Crystal & Functional & Remark & Result \\
\hline
single K atom on free-standing ML 1T-ZrS₂ with a top-bottom S vacancy pair at the shortest possible separation & rev-vdW-DF2 on r2SCAN+rVV10 geometries & not checked against measurements; the empty opening is metastable & barrier to pass through the sheet from where it lands 1.94 eV; barrier to pass through the sheet from its deepest site 2.40 eV \\
Bi single atom + V_Te(top) + V_Te(bottom), same column, in free-standing 1H-MoTe₂ monolayer & rev-vdW-DF2 on r2SCAN+rVV10 geometries & not checked against measurements; leaving the opening costs more & barrier to pass through the sheet from where it lands 0.78 eV \\
one Re atom on free-standing graphene with a N-substituted C monovacancy (3 N atoms replacing the rim atoms) & r2SCAN+rVV10 & not checked against measurements; a trap on the path costs more to leave; leaving the opening costs more & barrier to pass through the sheet from where it lands 2.35 eV \\
single K atom adsorbed on a free-standing 1H-MoS₂ monolayer containing one substitutional Nb at one Mo site & HSE06+rVV10 on r2SCAN+rVV10 geometries & not checked against measurements & barrier to pass through the sheet from where it lands 11.63 eV \\
one Nb adatom on Stone-Wales-defective free-standing graphene & r2SCAN+rVV10 & not checked against measurements & barrier to pass through the sheet from where it lands 3.65 eV \\
one Rh atom on free-standing monolayer 1H-MoS2 with one S vacancy in the upper face, at 6% biaxial tension & rev-vdW-DF2 on r2SCAN+rVV10 geometries & not checked against measurements; leaving the opening costs more & barrier to pass through the sheet from where it lands (from above) 1.35 eV; barrier to pass through the sheet from where it lands (from below) 1.36 eV \\
one Re atom on free-standing pristine monolayer 1T-PtSe2 & rev-vdW-DF2 on r2SCAN+rVV10 geometries & not checked against measurements; may not be converged; a trap on the path costs more to leave & barrier to pass through the sheet from where it lands 0.05 eV \\
one V atom on a free-standing trigonal-prismatic (1H) NbS₂ monolayer lacking one S atom in the upper face and the S atom directly beneath it & RPBE on rev-vdW-DF2 geometries & not checked against measurements & barrier to pass through the sheet from where it lands 2.09 eV \\